Computed values

* Hf$_{3}$Cu$_{4}$Si$_{2}$ in No. 189: r2SCAN cell volume per atom 14.9 A^3/atom
* α-diniobium carbide in No. 62: PBEsol cell volume per atom 13.8 A^3/atom